DFT results

LDA (VWN) predicts that AuAl8(110) in I4/mmm (d_slab = 12.0 Å) (remark: doubtful) has a density of states within about 0.2 eV of the Fermi level of 0.381 states/eV per atom.

BEEF-vdW predicts that 4Hb-tantalum(IV) selenide has a density of states within about 0.4 eV of the Fermi level of 0.564 states/eV per atom.

HISS predicts that the (110) surface of TiNb in I4/mmm (14.7 Å film) (remark: doubtful: it includes the strain energy of another functional's geometry) has a surface energy of 2.03 J/m².

DFT (LDA) gives TiIrCoSi(110) in F-43m (d_slab = 8.3 Å) (remark: not the ground state) a net magnetic moment of 0.07 μB per atom.